Calculations on Ba1 Ga2 Ge2 (#139) with isotropic Eliashberg theory in PBEsol yield a superconducting transition temperature from isotropic Eliashberg theory of 0.8 K.

Calculations on Be1 Sc1 Si1 (#187) with isotropic Eliashberg theory in PBEsol yield a superconducting transition temperature from isotropic Eliashberg theory of 0.0 K.

Calculations on B1 Be1 Hf1 (#47) with isotropic Eliashberg theory in PBEsol yield a superconducting transition temperature from isotropic Eliashberg theory of 1.3 K.

With isotropic Eliashberg theory in r²SCAN, we obtain for trigonal iridium ditelluride a superconducting transition temperature from isotropic Eliashberg theory of 5.2 K.

With isotropic Eliashberg theory in PBEsol, we obtain for SrAg2 (Imma) a superconducting transition temperature from isotropic Eliashberg theory of 0.0 K.

Calculations on BaSrSn2P2 (P4mm) with isotropic Eliashberg theory in PBEsol yield a superconducting transition temperature from isotropic Eliashberg theory of 1.0 K.

Calculations on Al2 Cu1 Ti1 (#123) with isotropic Eliashberg theory in PBEsol yield a superconducting transition temperature from isotropic Eliashberg theory of 0.0 K.

With isotropic Eliashberg theory in PBEsol, we obtain for Pb2 Pt1 (#205) a superconducting transition temperature from isotropic Eliashberg theory of 2.9 K.

In experiments on YS (Fm-3m), the superconducting temperature is 2.8 K (single crystal, specific heat jump). With isotropic Eliashberg theory in PBEsol, we obtain for rock-salt yttrium monosulfide (#225) a superconducting transition temperature from isotropic Eliashberg theory of 2.6 K.

With isotropic Eliashberg theory in r²SCAN, we obtain for Re1 Tc3 Zr2 (#166) a superconducting transition temperature from isotropic Eliashberg theory of 20.7 K.

With isotropic Eliashberg theory in PBEsol, we obtain for B2 LiPd a superconducting transition temperature from isotropic Eliashberg theory of 0.0 K.

Calculations on Ag1 H2 Pd2 (#139) with isotropic Eliashberg theory in r²SCAN yield a superconducting transition temperature from isotropic Eliashberg theory of 32.3 K.

Calculations on La2CH (#166) with isotropic Eliashberg theory in r²SCAN yield a superconducting transition temperature from isotropic Eliashberg theory of 0.8 K.

Calculations on Ca2 H1 P2 Ti2 (#139) with isotropic Eliashberg theory in PBEsol yield a superconducting transition temperature from isotropic Eliashberg theory of 0.0 K.

With isotropic Eliashberg theory in PBEsol, we obtain for In2 Pd1 Te3 (#166) a superconducting transition temperature from isotropic Eliashberg theory of 2.2 K.

Calculations on ScNbRu2 (Fm-3m) with isotropic Eliashberg theory in PBEsol yield a superconducting transition temperature from isotropic Eliashberg theory of 0.0 K.

Calculations on As1 Ba1 Cu1 (#194) with isotropic Eliashberg theory in PBEsol yield a superconducting transition temperature from isotropic Eliashberg theory of 0.0 K.

Calculations on Ce1 Rh1 Ru1 (#74) with isotropic Eliashberg theory in PBEsol yield a superconducting transition temperature from isotropic Eliashberg theory of 1.1 K.

With isotropic Eliashberg theory in PBEsol, we obtain for Ac2PdPt (Amm2) a superconducting transition temperature from isotropic Eliashberg theory of 0.0 K.

With isotropic Eliashberg theory in r²SCAN, we obtain for Cu1 Ga3 In1 Tl1 (#129) a superconducting transition temperature from isotropic Eliashberg theory of 2.9 K.

Calculations on Au2 Be1 Ga1 Pb1 (#129) with isotropic Eliashberg theory in PBEsol yield a superconducting transition temperature from isotropic Eliashberg theory of 4.6 K.

With isotropic Eliashberg theory in PBEsol, we obtain for Ga5 H2 Si3 Sr5 (#160) a superconducting transition temperature from isotropic Eliashberg theory of 2.0 K.

With isotropic Eliashberg theory in PBEsol, we obtain for Ca2Co2AlC (Immm) a superconducting transition temperature from isotropic Eliashberg theory of 8.9 K.

When PdH (NaCl type, Fm-3m) is measured, the superconducting temperature is 9 K (approximate value). With isotropic Eliashberg theory in PBEsol, we obtain for PdH (P63mc) a superconducting transition temperature from isotropic Eliashberg theory of 4.1 K.

Calculations on Ag3 Ba1 Pt1 (#107) with isotropic Eliashberg theory in PBEsol yield a superconducting transition temperature from isotropic Eliashberg theory of 0.0 K.

Calculations on molybdenum tetraboride (MoB4) (#166) with isotropic Eliashberg theory in r²SCAN yield a superconducting transition temperature from isotropic Eliashberg theory of 0.0 K.

Calculations on N1 Pd1 Sr1 (#131) with isotropic Eliashberg theory in PBEsol yield a superconducting transition temperature from isotropic Eliashberg theory of 0.0 K.

With isotropic Eliashberg theory in PBEsol, we obtain for B1 C1 Li2 (#160) a superconducting transition temperature from isotropic Eliashberg theory of 0.0 K.

Calculations on YPtP (P-6m2) with isotropic Eliashberg theory in PBEsol yield a superconducting transition temperature from isotropic Eliashberg theory of 0.6 K.

With isotropic Eliashberg theory in PBEsol, we obtain for Ra3Pt2 (R-3m) a superconducting transition temperature from isotropic Eliashberg theory of 0.0 K.

Calculations on RuIrInSn3 (R3m) with isotropic Eliashberg theory in PBEsol yield a superconducting transition temperature from isotropic Eliashberg theory of 4.3 K.

Measurements on Nb3Pt (Pm-3n) find a superconducting temperature of 11 K (A15). Calculations on A15 Nb3Pt with isotropic Eliashberg theory in PBEsol yield a superconducting transition temperature from isotropic Eliashberg theory of 17.4 K.